First-principles data

According to r2SCAN, ThP2 [Pnma] has a calculated band gap of 0.00 eV.
At the PET-OMat-S (machine-learned potential) level, a neutral Si vacancy defect (Vac_Si) in ZrRuNiSi₂ [I4̄m2, No. 119] (25-atom cell, from the pure elements) shows a formation energy E_f of 2.86 eV.
According to PET-OMAD-S (machine-learned potential), a neutral C-on-Ge antisite defect (C_Ge) in Si₄Ge₃C [P4̄3m, No. 215] (32-atom cell, from the pure elements) has a formation energy E_f of 0.83 eV.
At the r2SCAN level, the Pb₂SnSe₂Te (110) surface [I4/mmm, No. 139] (9.2 Å film) (remark: doubtful: it includes the strain energy of another functional's geometry) shows a surface energy σ of 0.26 J m⁻².
At the PBEsol level, Pb3CdSn2Se6 [Cmmm] shows an atomic volume of 26.8 Å^3/atom.
At the r2SCAN level, a neutral P vacancy (site 1 of 3) in InAlPAs [Pm] (24-atom cell) shows a mean radial shift ⟨Δr⟩ of the defect's first neighbours (negative if inward) of -0.060 angstrom and a maximum host-atom displacement of 0.776 angstrom.
According to r2SCAN, the neutral In self-interstitial (Inᵢ) in ScInGa₂Se₆ [P3̄m1, No. 164] (40-atom cell) has a DOS within ~0.4 eV of EF of 0.149 states/eV per atom.
According to LDA, the half-Heusler MgCuSn (110) surface (8.8 Å film) (remark: doubtful) has a DOS within ~0.2 eV of EF of 0.560 states/eV per atom.